Calculations on In substituting for As near the interface between HfO2 and In-terminated InAs(001) (5.0 Å into the InAs from interface 2, the lower cation-terminated (001) face of InAs against HfO2, at a site bonded to 4 In) with DFT-HSE06 (remark: one site in one model; one charge is only metastable; this method missed its lab check) yield a transition level above valence band of InAs (+2/+1) of -0.07 eV, a transition level below conduction band of InAs (+2/+1) of 0.32 eV, a transition level above valence band of amorphous HfO2 (+2/+1) of 2.03 eV, a transition level below conduction band of amorphous HfO2 (+2/+1) of 3.53 eV, a transition level above valence band of InAs (0/-1) of 0.47 eV and a transition level below conduction band of InAs (0/-1) of -0.22 eV.
With HISS, we obtain for a V_As defect in the vicinity of the interface between Al2O3 and the In-terminated (001) surface of InAs (site 5.1 Å inside InAs from interface 1, where the upper (001) face of InAs, terminated by cations, meets Al2O3, with 4 In nearest neighbours) (remark: one site in one model; one charge is only metastable; the defect moves or rebonds away from this site; the same calculation in HSE06 missed its lab check) a transition level above valence band of InAs (-1/-3) of 1.25 eV and a transition level above valence band of InAs (-2/-3) of 1.14 eV.